Computed values

Q: What does r2SCAN give for FeCoSi2 (P21)?
A: The average partial charge on iron by Bader partitioning is -0.32 e, the average partial charge on cobalt by Bader partitioning is -0.47 e and the average partial charge on silicon by Bader partitioning is 0.40 e.

Task: estimate the r2SCAN+U result for Rb2Y2NpO6 (#12).
Answer: magnetization M 0.0 Bohr magnetons per atom

Task: estimate the r2SCAN result for Mg4Ag2Al (R-3m).
Answer: Im ε_inter at ħω = 0.5 eV 61, Im ε_inter at ħω = 0.75 eV 42, Im ε_inter at ħω = 1 eV 30, Im ε_inter at ħω = 1.25 eV 27, Im ε_inter at ħω = 1.5 eV 26 and Im ε_inter at ħω = 2 eV 30

Q: What does r2SCAN+rVV10 give for Cs2BiInCl6 (#14)?
A: The average volume of cesium atoms by Bader partitioning is 39.9 Å^3, the average volume of bismuth atoms by Bader partitioning is 20.3 Å^3, the average volume of indium atoms by Bader partitioning is 27.4 Å^3 and the average volume of chlorine atoms by Bader partitioning is 35.5 Å^3.

Q: What does r2SCAN+U give for MnMoF6 (R-3)?
A: The Nv at 300 K is 1e+21 per cm³, the energy separation to the next valence band of the same spin is 0.00 eV and the magnitude of the VBM offset between spin channels is 0.03 eV.

Q: What does r2SCAN+rVV10 give for Rb3N2F9 (#150)?
A: The V/N is 20 Å3/atom.

Task: estimate the r2SCAN+U result for Ba3Mn2RuO9 (#160).
Answer: zz component of the Ru electric-field-gradient tensor in its principal axis system 17.5 ×10²¹ V/m², asymmetry parameter η of the Ru EFG tensor 0.28, Ru quadrupolar coupling magnitude 194 MHz and highest-frequency Ru NQR line 57.4 MHz

Task: estimate the r2SCAN+rVV10 result for K3SrCe2S6 (#12).
Answer: second-order elastic constant C44 25.4 GPa, second-order elastic constant C55 25.3 GPa, second-order elastic constant C66 29.4 GPa, second-order elastic constant C15 -8.0 GPa, second-order elastic constant C25 8.5 GPa and second-order elastic constant C35 0.3 GPa

Task: estimate the r2SCAN result for Tl2CuAsO4 (P21).
Answer: average partial charge on thallium by Bader partitioning 0.75 e, average partial charge on copper by Bader partitioning 0.63 e, average partial charge on arsenic by Bader partitioning 2.75 e and average partial charge on oxygen by Bader partitioning -1.22 e

Q: What does r2SCAN+SOC give for FeRh9Pt2 (P4/mmm)?
A: The MAE per unit volume is -0.45 MJ/m³, the magneto-crystalline anisotropy energy E_MCA is -0.46 meV per magnetic atom and the μ₀M_spin is 0.29 T.

Task: estimate the r2SCAN result for Li2CuSbS4 (#121).
Answer: splitting of the top two valence bands 0.00 eV

Task: estimate the r2SCAN result for Cs2SrCd2S4 (C2/m).
Answer: r²SCAN bandgap excluding SOC 2.42 eV